DFT results

harmonic transition-state theory on rev-vdW-DF2 run on the reaction CH3OH* → CH3O* + H* on Ru(0001) precovered with 3.1 Me-amd per nm², 1.59 nm² cell, Me-amd: N,N'-dimethylacetamidinate (remark: this method missed its lab check on clean surfaces' barriers) finished: log₁₀ of the forward rate constant k_f (s⁻¹) at 200 °C = 5.4, log₁₀ of the forward rate constant k_f (s⁻¹) at 300 °C = 6.3, log₁₀ of the forward rate constant k_f (s⁻¹) at 400 °C = 7.0, 300 °C reverse rate constant per site at unit coverages, log10(k/s⁻¹) = 4.1, decadic logarithm of the reactive sticking coefficient at 300 °C in the absence of blocking by the layer = -6.7
harmonic transition-state theory on rev-vdW-DF2 run on the reaction Co(CO)4* → Co(CO)3* + CO* on Co/Si-terminated CoSi(100) precovered with 20.5 Co per nm², 1.17 nm² cell (remark: this method missed its lab check on clean surfaces' barriers; an adsorbed state may be short-lived; it may split as it lands; may be too fast, as any rise to the separated fragments isn't counted) finished: log₁₀ of the forward rate constant k_f (s⁻¹) at 200 °C = 12.4, log₁₀ of the forward rate constant k_f (s⁻¹) at 300 °C = 12.5, log₁₀ of the forward rate constant k_f (s⁻¹) at 400 °C = 12.6
harmonic transition-state theory on RPBE//rev-vdW-DF2 run on step from cyclo[C(O)CCH₂CH₂CHCCH₂CH₂]* and O* (initial state) to cyclo[C(O)CCHCH₂CHCCH₂CH₂]* and OH* (final state) on the Pt(111) facet finished: log10(k_f/s⁻¹) at 200 °C, per site at unit coverages = 3.0, log10(k_f/s⁻¹) at 300 °C, per site at unit coverages = 4.8, log10(k_f/s⁻¹) at 400 °C, per site at unit coverages = 6.0, 300 °C reverse rate constant per site at unit coverages, log10(k/s⁻¹) = 0.5
harmonic transition-state theory on optB88-vdW//rev-vdW-DF2 run on reaction Al(CH3)3* → Al(CH3)2* + CH3* on Al-terminated RuAl(100) precovered with 1.2 (EtCp) per nm², surface cell area 1.61 nm² (remark: the same calculation in rev-vdW-DF2 missed its lab check on clean surfaces' barriers; the barrier may be too high, as the path starts above the reactants' lowest state; the saddle has no imaginary mode on a rigid slab; the layer rearranges into a higher form than its reference, and a lower one may exist; the search may have missed a lower arrangement of the layer; may be too fast, as any rise to the separated fragments isn't counted) finished: log₁₀ of the forward rate constant k_f (s⁻¹) at 200 °C = 7.9, log₁₀ of the forward rate constant k_f (s⁻¹) at 300 °C = 8.7, log₁₀ of the forward rate constant k_f (s⁻¹) at 400 °C = 9.3, decadic logarithm of the reactive sticking coefficient at 300 °C in the absence of blocking by the layer = 0.0
harmonic transition-state theory on optB88-vdW//rev-vdW-DF2 run on *CH₄ → *CH₃ + *H over Rh(100) (remark: the same calculation in rev-vdW-DF2 missed its lab check on barriers) finished: log₁₀ of the forward rate constant k_f (s⁻¹) at 200 °C = 6.2, log₁₀ of the forward rate constant k_f (s⁻¹) at 300 °C = 7.1, log₁₀ of the forward rate constant k_f (s⁻¹) at 400 °C = 7.6, 300 °C reverse rate constant per site at unit coverages, log10(k/s⁻¹) = 8.5, log₁₀ of the surface reaction probability per collision from the gas phase at 300 °C = -3.7
harmonic transition-state theory on optB88-vdW//rev-vdW-DF2 run on reaction Co(acac)3* → Co(acac)2* + acac* on Si-terminated CoSi2(111) precovered with 16.1 Si per nm², 1.49 nm² cell, acac: acetylacetonate (remark: the same calculation in rev-vdW-DF2 missed its lab check on clean surfaces' barriers; the barrier may be far too high, as the path may not begin at the reactant's lowest pose; DFT didn't follow the whole path; may be too fast, as any rise to the separated fragments isn't counted) finished: log₁₀ of the forward rate constant k_f (s⁻¹) at 200 °C = -3.3, log₁₀ of the forward rate constant k_f (s⁻¹) at 300 °C = 0.1, log₁₀ of the forward rate constant k_f (s⁻¹) at 400 °C = 2.5, log₁₀ of the surface reaction probability per collision from the gas phase at 300 °C = -5.0
harmonic transition-state theory on rev-vdW-DF2 run on reaction Ir(cyclo[CH₂CHCHCHCHCH])(MeCp)* → Ir(MeCp)* + cyclo[CH₂CHCHCHCHCH]* on Ir(100) (remark: this method missed its lab check on barriers; a bond is so stretched that an adsorbate may be little more than its pieces; an adsorbate's ring lies on the surface, and has nearly left its metal; the barrier may be too low, as DFT didn't follow the whole path) finished: log₁₀ of the forward rate constant k_f (s⁻¹) at 200 °C = 8.2, log₁₀ of the forward rate constant k_f (s⁻¹) at 300 °C = 9.0, log₁₀ of the forward rate constant k_f (s⁻¹) at 400 °C = 9.5
harmonic transition-state theory on RPBE//rev-vdW-DF2 run on CH₂CCHCCH* → CH₂CCHCC* + H* on the Al-terminated NiAl(100) surface finished: log₁₀ of the forward rate constant k_f (s⁻¹) at 200 °C = -0.6, log₁₀ of the forward rate constant k_f (s⁻¹) at 300 °C = 1.9, log₁₀ of the forward rate constant k_f (s⁻¹) at 400 °C = 3.7, 300 °C reverse rate constant per site at unit coverages, log10(k/s⁻¹) = 5.7, log₁₀ of the surface reaction probability per collision from the gas phase at 300 °C = 0.0
harmonic transition-state theory on rev-vdW-DF2 run on dissociation of adsorbed CH₂NH₂ into adsorbed CH₂NH and H on Ni/Si-terminated NiSi(010) (b < a < c setting) (remark: this method missed its lab check on barriers) finished: log₁₀ of the forward rate constant k_f (s⁻¹) at 200 °C = 5.5, log₁₀ of the forward rate constant k_f (s⁻¹) at 300 °C = 6.8, log₁₀ of the forward rate constant k_f (s⁻¹) at 400 °C = 7.8, 300 °C reverse rate constant per site at unit coverages, log10(k/s⁻¹) = 4.1
harmonic transition-state theory on optB88-vdW//rev-vdW-DF2 run on CHCN(ads) → CH(ads) + CN(ads) on mixed-terminated (Hf/N) HfN(100) (remark: the same calculation in rev-vdW-DF2 missed its lab check on barriers; the barrier may be too low, as DFT didn't follow the whole path) finished: log₁₀ of the forward rate constant k_f (s⁻¹) at 200 °C = -12.4, log₁₀ of the forward rate constant k_f (s⁻¹) at 300 °C = -7.9, log₁₀ of the forward rate constant k_f (s⁻¹) at 400 °C = -4.8, 300 °C reverse rate constant per site at unit coverages, log10(k/s⁻¹) = 3.3
harmonic transition-state theory on optB88-vdW//rev-vdW-DF2 run on the reaction Al(CH3)2Cl2* + Cu* → Al(CH3)Cl2* + Cu(CH3)* on Al/Cu-terminated η2-CuAl(001) (axes b < c < a) (remark: the same calculation in rev-vdW-DF2 missed its lab check on barriers; the saddle is only one stage's, and another may be higher; DFT didn't follow the whole path) finished: log10(k_f/s⁻¹) at 200 °C, per site at unit coverages = 3.1, log10(k_f/s⁻¹) at 300 °C, per site at unit coverages = 4.6, log10(k_f/s⁻¹) at 400 °C, per site at unit coverages = 5.7, 300 °C reverse rate constant per site at unit coverages, log10(k/s⁻¹) = 0.9
harmonic transition-state theory on optB88-vdW//rev-vdW-DF2 run on reaction of adsorbed MoF₆ with adsorbed Si(CH₃)₃ to form adsorbed MoF₅ and SiF(CH₃)₃ on Mo(110) (remark: the same calculation in rev-vdW-DF2 missed its lab check on barriers; an adsorbed state has a lower form, perhaps behind a barrier; a lower minimum lies just before the saddle; only an estimate, as no saddle converged; further bonds break past the saddle) finished: log10(k_f/s⁻¹) at 200 °C, per site at unit coverages = 10.7, log10(k_f/s⁻¹) at 300 °C, per site at unit coverages = 10.9, log10(k_f/s⁻¹) at 400 °C, per site at unit coverages = 11.1
harmonic transition-state theory on rev-vdW-DF2 run on reaction Zr(CH3)Cp2* → ZrCp2* + CH3* on Al-terminated D023-ZrAl3(110) (remark: this method missed its lab check on barriers) finished: log₁₀ of the forward rate constant k_f (s⁻¹) at 200 °C = 7.8, log₁₀ of the forward rate constant k_f (s⁻¹) at 300 °C = 8.7, log₁₀ of the forward rate constant k_f (s⁻¹) at 400 °C = 9.3, 300 °C reverse rate constant per site at unit coverages, log10(k/s⁻¹) = 7.0
harmonic transition-state theory on RPBE//rev-vdW-DF2 run on reaction Ni(CH3CH(CH2)CH3)Cl* → Ni(CH3C(CH2)CH3)Cl* + H* on Al-terminated Ni2Al3(10-11) (remark: the barrier may be too low, as DFT didn't follow the whole path) finished: log₁₀ of the forward rate constant k_f (s⁻¹) at 200 °C = 9.2, log₁₀ of the forward rate constant k_f (s⁻¹) at 300 °C = 9.9, log₁₀ of the forward rate constant k_f (s⁻¹) at 400 °C = 10.3, 300 °C reverse rate constant per site at unit coverages, log10(k/s⁻¹) = 8.0
harmonic transition-state theory on optB88-vdW//rev-vdW-DF2 run on reaction Ti(CH3C(CH3)O)* → Ti* + CH3C(CH3)O* on Si/Ti-terminated C54-TiSi2(131) (axes a < b < c) (remark: the same calculation in rev-vdW-DF2 missed its lab check on barriers) finished: log₁₀ of the forward rate constant k_f (s⁻¹) at 200 °C = -1.6, log₁₀ of the forward rate constant k_f (s⁻¹) at 300 °C = 0.8, log₁₀ of the forward rate constant k_f (s⁻¹) at 400 °C = 2.6, 300 °C reverse rate constant per site at unit coverages, log10(k/s⁻¹) = 7.6